We ran DD-r2SCAN on Nb substituting for Hf (Nb_Hf) in monoclinic HfO2 [#14] (total magnetization (μB): 1 for q = 0, 2 for q = -1) (remark: the host also self-traps holes; such values missed their lab check) and found that its photon energy of vertical emission on hole capture at charge -1, if radiative is 3.90 eV and its vertical hole photoionization energy of the defect in charge state 0 is 5.82 eV.

When the reaction HfCpCl3 → C5H4Cl3Hf* + H* (by C-H scission; HfCpCl3 = trichloro(cyclopentadienyl)hafnium) at a full inhibitor layer of butanethiol (bound by BuSH → C4H9S* + ½ H2; 5.7 per nm²), less one molecule per cell, on bare (0001) face of ruthenium (1.57 nm² supercell) is calculated with rev-vdW-DF2//r2SCAN+rVV10 (remark: not checked against measurements), the final-state energy with products adsorbed, relative to reactants at infinite separation is 0.62 eV.

We ran B2GP-PLYP-D3(BJ)//ωB97X-D3(BJ) on vapor-phase Al(CF3)3 splitting into neutral Al(CF3)2 and CF3 fragments (remark: not checked against measurements) and found that its BDE at 0 K is 3.11 eV.

We ran harmonic transition-state theory on RPBE//rev-vdW-DF2 on dissociation of adsorbed AlH3(N(CH3)3) into adsorbed AlH2(N(CH3)3) and an adsorbed H atom on the (111) surface of Ir (remark: it probably has a faster way to split) and found that its log10 k_fwd (s⁻¹) at 200 °C is 12.3, its log10 k_fwd (s⁻¹) at 300 °C is 12.5, its log10 k_fwd (s⁻¹) at 400 °C is 12.6, its log10 of the reverse rate coefficient in s⁻¹ per surface site at 300 °C, for unit coverages of the reacting species is 11.3 and its log10 of the fraction of gas-phase collisions with the surface that lead to reaction at 300 °C is 0.0.